Calculated properties

α-cristobalite SiO2(101) slab bearing 4.9 single silanols (≡Si-OH) per square nanometer of surface, band of the umbrella of CH3 bonded to O (one mode per cell) at the reacting site after the step O-H* + Hf(MeCp)2Me(OMe) → O-Hf(MeCp)Me(OMe)* + MeCpH, 1.6 nm² cell; PBEsol (remark: not checked against measurements; the product may have lower forms); per-cell infrared absorption intensity for light polarized normal to the surface: 0.3 km/mol